With RPBE on r2SCAN+rVV10 geometries, we obtain for a slab of Pca2_1 Hf₀.₅Zr₀.₅O₂(001) in contact on both sides with the (001) surface of short-circuited rhodium electrodes (8-cation-plane slab with ordered cations, fcc Rh epitaxially strained to the slab, atomically abrupt contacts, no domain walls, zero of polarization at cubic fluorite) (remark: not checked against measurements; the electrode is strained by up to 6.2%; an electrode reconstructed) an E⊥ in the film (normal to the film plane, negative if opposing P) of 2.1 MV/cm.
With ωB97M-V/C-PCM//B3LYP-D4 with no outer waters, we obtain for the aqueous equilibrium [CeF5(H2O)2]⁻ + F⁻ ⇌ [CeF6]²⁻ + 2 H2O (remark: the same calculation in ωB97M-V/SMD missed its lab check) a log10 of the association constant at 25 °C of 15.3.
With PBEsol in Quantum ESPRESSO on r2SCAN+rVV10 geometries, we obtain for a short-circuited TiN(111)/GaN(0001)/TiN(111) capacitor with a wurtzite film and N-terminated electrodes (single-domain slab with 8 cation planes, TiN in the NaCl structure strained to fit it, atomically abrupt interfaces) (remark: not checked against measurements; the electrode is strained by up to 6.6%; an electrode reconstructed; sensitive to the k-mesh) an E⊥ in the film (normal to the film plane, negative if opposing P) of -0.6 MV/cm.
With RPBE//rev-vdW-DF2, we obtain for the reaction Al(N(CH3)2)* → Al* + N(CH3)2* on Al/Ni-terminated NiAl(110) precovered with 6.4 O per nm² (0.94 nm² cell) (remark: the surface itself rearranges; the search may have missed a lower arrangement of the layer) a reaction barrier measured from the adsorbed reactant of 1.71 eV, an activation energy of the reverse reaction from the separately adsorbed products of 0.46 eV and a transition-state destabilisation relative to the clean surface, both energies referenced to the gas (positive = less stable) of -0.55 eV.